Simulation summary

Within DFT (LDA), GaAlO3 (R32) (R32 order with 12% unlike pairs) (remark: doubtful: it includes the strain energy of another functional's geometry) is found to have a total energy with respect to the R32 configuration with 75% unlike-atom pairs of 0.863 meV atom⁻¹.
AlScO3 (R3) (R3 atomic arrangement with 62% mixed pairs) was studied in DFT-PBEsol, where its total energy with respect to the R32 configuration with 75% unlike-atom pairs equals -3.514 meV atom⁻¹.